Simulation summary

Formula; Space group; Theory; Electron work function [eV]
(001)-oriented As₂Pt₂Sr surface; P2₁/c, monoclinic; r2SCAN+rVV10; 4.00
(110)-oriented GaHf surface; Pbcm, orthorhombic; r²SCAN; 4.54